First-principles data

At the r2SCAN level, the (010) surface of Pt2Mo-type VNi2 [Immm] (3.5 Å film) shows a work function Φ of 4.60 eV.
According to HSE06@PBE, a neutral Se antisite on the S site (next to 3 Zr) in trigonal ZrSnS2Se2 [P3m1, trigonal] (periodic cell with 24 atoms) has a theoretical largest gap near EF of 1.117 eV and a theoretical E_LUMO − E_HOMO of 1.117 eV.
According to PET-MAD-S 1.6+D3(BJ) (machine-learned potential), a sheet of TaIrTe4 [Pmn21] (2 layers) has a cleavage energy of 0.45 J/m2.
According to PET-OMat-S (machine-learned potential), Cd3Ag5Zn8 [Pm-3m] has a formation energy per atom of 0.01 eV atom⁻¹.
At the PBE+D3(BJ) level, a sheet of In2SeS [Cm] (1 layer) (remark: doubtful) shows a valence band maximum below the vacuum level of 5.66 eV.
According to PBEsol, a P-on-O substitution in rhombohedral chromium(III) borate (CrBO3) [R-3c, rhombohedral] (substituted fraction x = 1/24) has a net μ_spin per cell of 23 μ_B and a max. atomic spin moment ms of 2.387 μ_B.
According to SevenNet-0 (machine-learned potential), the (110) surface plane of cubic calcium hydride (CaH2) [Fm-3m, cubic] (11.4 Å thin film) has a surface energy γ of 0.59 J/m2.
At the PBE level, monoclinic ZrSn2GeSi2N8 [Pm, monoclinic] shows a density of 4.777 g/cm³, an average nearest-neighbor distance of 1.856 Å, a unit-cell edge length a of 8.322 Å, a lattice parameter b of 3.212 Å, a c lattice constant of 8.464 Å and an interaxial angle β in the conventional cell of 119.0 °.
According to MEAM (force field), MnFe6 [C2/m] has a bulk modulus B0 of 164 GPa.
At the LDA level, a nanosheet of monoclinic NbWS4 [Cm, monoclinic] (layer number N = 1) shows a density of states within about 0.2 eV of the Fermi energy of 0.470 states/eV per atom.
According to GFN1-xTB (tight binding), CuPt-type InAlP2 has a shear modulus (VRH average) of 28.28 GPa, an isotropic Young's modulus in the Voigt–Reuss–Hill (VRH) scheme of 74.45 GPa, a stiffness matrix element C11 of 109.2 GPa, a stiffness matrix element C12 of 50.98 GPa, a stiffness matrix element C13 of 42.10 GPa and a stiffness matrix element C33 of 119.1 GPa.
According to PBEsol, Sb substituting for Si (next to 4 Hf, 2 Si and 3 Ti) in HfTiSi2 [P21/m] (1 in 16) (remark: doubtful: it includes the strain energy of another functional's geometry) has a substitution energy of 2.21 eV.
At the PBEsol level, a Sn-on-In substitution (next to 4 Sb) in trigonal In3PSb2 [P3m1, trigonal] (substituted fraction x = 1/12) shows a density of states within about 0.4 eV of the Fermi energy of 0.128 states/eV per atom.
At the PBEsol level, trigonal PdCrSb2 [P-3m1, trigonal] shows a formation energy per atom of -0.12 eV atom⁻¹.
At the vdW-DF2 level, monoclinic ScAl2In3N6(010) [C2/m, monoclinic] (14.1 Å thin film) (remark: doubtful: it includes the strain energy of another functional's geometry) shows a surface energy γ of 1.56 J/m2.
At the r2SCAN level, a Bi-on-Sn substitution in rhombohedral manganese metastannate (MnSnO3) [R3c, rhombohedral] (substituted fraction x = 1/8) (remark: doubtful) shows a density of states within about 0.4 eV of the Fermi energy of 0.146 states/eV per atom and a spin polarization P close to the Fermi level of -43.06 %.